DFT results

Task: estimate the r²SCAN result for cubic Sc-Hf-Fe compound ScHfFe2 [Fm-3m].
Answer: Sc 3d contribution to N(EF) in states per eV per Sc atom 0.41, Hf 5d contribution to N(EF) in states per eV per Hf atom 0.44 and Fe 3d contribution to N(EF) in states per eV per Fe atom 1.66

Task: estimate the r²SCAN+rVV10 result for hexagonal strontium antimonide Sr5Sb3 [P63/mcm].
Answer: Sr 4d contribution to N(EF) in states per eV per Sr atom 0.048, Sb 5s contribution to N(EF) in states per eV per Sb atom 0.001 and Sb 5p contribution to N(EF) in states per eV per Sb atom 0.009

Task: estimate the r²SCAN result for Sc3AgIn2 [P4/mmm].
Answer: Sc 3d contribution to N(EF) in states per eV per Sc atom 0.86, Ag 4d contribution to N(EF) in states per eV per Ag atom 0.066, In 5s contribution to N(EF) in states per eV per In atom 0.013 and In 5p contribution to N(EF) in states per eV per In atom 0.20

Q: What does r²SCAN give for BaSrAu4 [P6/mmm]?
A: The Ba 5d contribution to N(EF) in states per eV per Ba atom is 0.38, the Sr 4d contribution to N(EF) in states per eV per Sr atom is 0.30 and the Au 5d contribution to N(EF) in states per eV per Au atom is 0.042.

Q: What does r²SCAN give for Sr2Pd2ZnAl [Ibam]?
A: The Sr 4d contribution to N(EF) in states per eV per Sr atom is 0.51, the Pd 4d contribution to N(EF) in states per eV per Pd atom is 0.17, the Zn 3d contribution to N(EF) in states per eV per Zn atom is 0.006 and the Al 3p contribution to N(EF) in states per eV per Al atom is 0.74.

Task: estimate the r²SCAN result for tetragonal Sr-Pt-Al-Sn compound SrPt2AlSn [P4/nmm].
Answer: Sr 4d contribution to N(EF) in states per eV per Sr atom 0.52, Pt 5d contribution to N(EF) in states per eV per Pt atom 0.38, Al 3p contribution to N(EF) in states per eV per Al atom 0.70, Sn 5s contribution to N(EF) in states per eV per Sn atom 0.059 and Sn 5p contribution to N(EF) in states per eV per Sn atom 0.51

Task: estimate the r²SCAN result for orthorhombic lanthanum tin germanide LaSnGe [Cmcm].
Answer: La 5d contribution to N(EF) in states per eV per La atom 0.55, La 4f contribution to N(EF) in states per eV per La atom 0.070, Sn 5s contribution to N(EF) in states per eV per Sn atom 0.034, Sn 5p contribution to N(EF) in states per eV per Sn atom 0.50, Ge 4s contribution to N(EF) in states per eV per Ge atom 0.008 and Ge 4p contribution to N(EF) in states per eV per Ge atom 0.19

Q: What does r²SCAN give for Hf4Ni3Ir [Pm]?
A: The Hf 5d contribution to N(EF) in states per eV per Hf atom is 0.77, the Ni 3d contribution to N(EF) in states per eV per Ni atom is 0.27 and the Ir 5d contribution to N(EF) in states per eV per Ir atom is 0.18.

Q: What does r²SCAN give for TaWNi6 [Pmm2]?
A: The Ta 5d contribution to N(EF) in states per eV per Ta atom is 0.38, the W 5d contribution to N(EF) in states per eV per W atom is 0.87 and the Ni 3d contribution to N(EF) in states per eV per Ni atom is 0.43.

Task: estimate the r²SCAN result for orthorhombic Y-Zr-Co compound Y2ZrCo [Pnma].
Answer: Y 4d contribution to N(EF) in states per eV per Y atom 0.85, Zr 4d contribution to N(EF) in states per eV per Zr atom 1.32 and Co 3d contribution to N(EF) in states per eV per Co atom 0.63

Q: What does r²SCAN give for tetragonal Pd-Pt-Au compound Pd12Pt3Au [P4/mmm]?
A: The Pd 4d contribution to N(EF) in states per eV per Pd atom is 1.29, the Pt 5d contribution to N(EF) in states per eV per Pt atom is 1.46 and the Au 5d contribution to N(EF) in states per eV per Au atom is 0.34.

Task: estimate the r²SCAN result for monoclinic iron silicide Fe5Si [C2/m].
Answer: Fe 3d contribution to N(EF) in states per eV per Fe atom 0.43 and Si 3p contribution to N(EF) in states per eV per Si atom 0.21

Q: What does r²SCAN give for tetragonal V-W-Cr compound VWCr [I4mm]?
A: The V 3d contribution to N(EF) in states per eV per V atom is 0.40, the W 5d contribution to N(EF) in states per eV per W atom is 0.23 and the Cr 3d contribution to N(EF) in states per eV per Cr atom is 0.32.

Q: What does r²SCAN+rVV10 give for monoclinic Ba-Sr-Bi compound BaSrBi4 [Pm]?
A: The Ba 5d contribution to N(EF) in states per eV per Ba atom is 0.092, the Sr 4d contribution to N(EF) in states per eV per Sr atom is 0.071, the Bi 6s contribution to N(EF) in states per eV per Bi atom is 0.015 and the Bi 6p contribution to N(EF) in states per eV per Bi atom is 0.19.

Q: What does r²SCAN give for tetragonal Ca-La-Mg-Ag compound CaLaMgAg [P4mm]?
A: The Ca 3d contribution to N(EF) in states per eV per Ca atom is 0.59, the La 5d contribution to N(EF) in states per eV per La atom is 1.31, the La 4f contribution to N(EF) in states per eV per La atom is 0.11 and the Ag 4d contribution to N(EF) in states per eV per Ag atom is 0.039.

Q: What does r²SCAN give for tetragonal Ag-Au-Zn compound Ag3AuZn4 [I4/mmm]?
A: The Ag 4d contribution to N(EF) in states per eV per Ag atom is 0.033, the Au 5d contribution to N(EF) in states per eV per Au atom is 0.051 and the Zn 3d contribution to N(EF) in states per eV per Zn atom is 0.004.

Q: What does r²SCAN give for tetragonal LaRh2AsP [P4/nmm]?
A: The La 5d contribution to N(EF) in states per eV per La atom is 0.48, the La 4f contribution to N(EF) in states per eV per La atom is 0.089, the Rh 4d contribution to N(EF) in states per eV per Rh atom is 0.55, the As 4s contribution to N(EF) in states per eV per As atom is 0.014, the As 4p contribution to N(EF) in states per eV per As atom is 0.36 and the P 3p contribution to N(EF) in states per eV per P atom is 0.21.

Task: estimate the r²SCAN result for Y2Cu4AlSi3 [P-4m2].
Answer: Y 4d contribution to N(EF) in states per eV per Y atom 0.47, Cu 3d contribution to N(EF) in states per eV per Cu atom 0.098, Al 3p contribution to N(EF) in states per eV per Al atom 0.23 and Si 3p contribution to N(EF) in states per eV per Si atom 0.31

Q: What does r²SCAN give for orthorhombic tantalum chromium phosphide TaCrP [Pnma]?
A: The Ta 5d contribution to N(EF) in states per eV per Ta atom is 0.40, the Cr 3d contribution to N(EF) in states per eV per Cr atom is 0.61 and the P 3p contribution to N(EF) in states per eV per P atom is 0.045.

Task: estimate the r²SCAN result for tetragonal Zr-Pd-Al compound ZrPd9Al2 [P4/mmm].
Answer: Zr 4d contribution to N(EF) in states per eV per Zr atom 0.36, Pd 4d contribution to N(EF) in states per eV per Pd atom 0.50 and Al 3p contribution to N(EF) in states per eV per Al atom 0.14

Task: estimate the r²SCAN result for rhombohedral Sc8GeAs3Te4 [R-3m].
Answer: Sc 3d contribution to N(EF) in states per eV per Sc atom 0.73, Ge 4s contribution to N(EF) in states per eV per Ge atom 0.003, Ge 4p contribution to N(EF) in states per eV per Ge atom 0.070, As 4s contribution to N(EF) in states per eV per As atom 0.004, As 4p contribution to N(EF) in states per eV per As atom 0.048 and Te 5s contribution to N(EF) in states per eV per Te atom 0.003

Task: estimate the r²SCAN result for monoclinic rubidium strontium ruthenium oxide RbSrRu2O8 [C2/m].
Answer: Sr 4d contribution to N(EF) in states per eV per Sr atom 0.083, Ru 4d contribution to N(EF) in states per eV per Ru atom 1.00 and O 2p contribution to N(EF) in states per eV per O atom 0.37

Task: estimate the r²SCAN result for RhPt [I41/amd].
Answer: Rh 4d contribution to N(EF) in states per eV per Rh atom 1.86 and Pt 5d contribution to N(EF) in states per eV per Pt atom 1.17

Task: estimate the r²SCAN result for monoclinic ytterbium zinc fluoride YbZnF4 [P21/c].
Answer: Yb 5d contribution to N(EF) in states per eV per Yb atom 0.013, Yb 4f contribution to N(EF) in states per eV per Yb atom 5.47, Zn 3d contribution to N(EF) in states per eV per Zn atom 0.001 and F 2p contribution to N(EF) in states per eV per F atom 0.015

Task: estimate the r²SCAN+rVV10 result for monoclinic sodium plutonium zirconium telluride Na2PuZrTe4 [P2/m].
Answer: Pu 6d contribution to N(EF) in states per eV per Pu atom 0.20, Pu 5f contribution to N(EF) in states per eV per Pu atom 1.96, Zr 4d contribution to N(EF) in states per eV per Zr atom 1.00, Te 5s contribution to N(EF) in states per eV per Te atom 0.004 and Te 5p contribution to N(EF) in states per eV per Te atom 0.075

Q: What does r²SCAN give for hexagonal Mo4GaSiC2 [P-6m2]?
A: The Mo 4d contribution to N(EF) in states per eV per Mo atom is 0.81, the Ga 4s contribution to N(EF) in states per eV per Ga atom is 0.082, the Ga 4p contribution to N(EF) in states per eV per Ga atom is 0.19, the Si 3p contribution to N(EF) in states per eV per Si atom is 0.18 and the C 2p contribution to N(EF) in states per eV per C atom is 0.12.

Task: estimate the r²SCAN+rVV10 result for orthorhombic barium silver americium selenide BaAgAmSe3 [Cmcm].
Answer: Ag 4d contribution to N(EF) in states per eV per Ag atom 0.074, Ba 5d contribution to N(EF) in states per eV per Ba atom 0.087, Am 6d contribution to N(EF) in states per eV per Am atom 0.061, Am 5f contribution to N(EF) in states per eV per Am atom 2.13 and Se 4p contribution to N(EF) in states per eV per Se atom 0.28

Q: What does r²SCAN give for cubic copper zirconium selenide Cu3ZrSe4 [P-43m]?
A: The Cu 3d contribution to N(EF) in states per eV per Cu atom is 1.01, the Zr 4d contribution to N(EF) in states per eV per Zr atom is 0.53 and the Se 4p contribution to N(EF) in states per eV per Se atom is 1.05.

Q: What does r²SCAN give for tetragonal Ca-Pd-Zn-Ga compound Ca2Pd5Zn2Ga [P4/mbm]?
A: The Ca 3d contribution to N(EF) in states per eV per Ca atom is 0.22, the Pd 4d contribution to N(EF) in states per eV per Pd atom is 0.16, the Zn 3d contribution to N(EF) in states per eV per Zn atom is 0.006, the Ga 4s contribution to N(EF) in states per eV per Ga atom is 0.085 and the Ga 4p contribution to N(EF) in states per eV per Ga atom is 0.63.

Task: estimate the r²SCAN result for orthorhombic Rh-Ga-Sn compound Rh5GaSn2 [Pbam].
Answer: Rh 4d contribution to N(EF) in states per eV per Rh atom 0.98, Ga 4s contribution to N(EF) in states per eV per Ga atom 0.017, Ga 4p contribution to N(EF) in states per eV per Ga atom 0.17, Sn 5s contribution to N(EF) in states per eV per Sn atom 0.035 and Sn 5p contribution to N(EF) in states per eV per Sn atom 0.084

Task: estimate the r²SCAN result for tetragonal Sc-Ru-Al compound ScRu2Al2 [P4/mbm].
Answer: Sc 3d contribution to N(EF) in states per eV per Sc atom 0.24, Ru 4d contribution to N(EF) in states per eV per Ru atom 0.59 and Al 3p contribution to N(EF) in states per eV per Al atom 0.15

Q: What does r²SCAN give for tetragonal calcium nickel aluminum germanide Ca2NiAl4Ge2 [I4/mmm]?
A: The Ca 3d contribution to N(EF) in states per eV per Ca atom is 0.47, the Ni 3d contribution to N(EF) in states per eV per Ni atom is 0.19, the Al 3p contribution to N(EF) in states per eV per Al atom is 0.11, the Ge 4s contribution to N(EF) in states per eV per Ge atom is 0.019 and the Ge 4p contribution to N(EF) in states per eV per Ge atom is 0.27.